At the r2SCAN level, LaPb2SSe4SnTl (space group R3m) (element: Sn) shows a ¹¹⁹Sn ΔδIS (max − min over sites) of 0.00 mm/s and a ¹¹⁹Sn quadrupole splitting of 0.07 mm/s.